PET-OMat-S+D3(BJ) (machine-learned potential) gives As3 Sc1 Se6 (R3m, No. 160) (remark: without LO-TO splitting) a highest Γ-point phonon frequency of 300 cm-1.
PBEsol predicts that C1 N1 O1 Rb1 (R3m, No. 160) (remark: without LO-TO splitting) has a highest Γ-point phonon frequency of 2220 cm-1.